Computed values

Calculations on MoMnN$_{2}$ (space group P6$_{3}$/mmc, No. 194) with MACE-MPA-0 (machine-learned potential) yield a heat of formation of -0.42 eV per atom.

Calculations on PdTaNbSe6 (space group Cm) with PET-OMAD-S (machine-learned potential) (remark: doubtful: it includes the strain energy of another functional's geometry) yield a heat of formation of -0.71 eV per atom.